We ran r2SCAN on Mn substituting for W in CaWO4 (I41/a) (25% Mn) (remark: doubtful) and found that its calculated largest energy gap near the Fermi level is 1.196 eV.

We ran DD-r2SCANH on P at the S position (next to 1 Mg and 3 Zn) in MgZn2S3 (Pmn2_1) (site fraction 1/12) and found that its calculated largest energy gap near the Fermi level is 3.052 eV and its calculated energy of the lowest unoccupied state relative to the highest occupied state is 0.000 eV.

When P at the N position (next to 1 N) in BaWN3 (C2/m) (site fraction 1/18) is calculated with r2SCAN0, the calculated largest energy gap near the Fermi level is 2.872 eV and the calculated energy of the lowest unoccupied state relative to the highest occupied state is 2.872 eV.

We ran HSE06 on ZrVO4 (P2/c) (remark: doubtful) and found that its calculated largest energy gap near the Fermi level is 2.370 eV.